First-principles data

LDA predicts that Zn-doped wurtzite BeO with Zn on 16.7% of cation sites (stress-free, one quasi-random Be40Zn8O48 cell, lowest unconstrained path found for polarization reversal in 48 formula units) (remark: not checked against measurements) has a ΔE<sub>sw</sub> (switching barrier) of 62.9 meV per formula unit.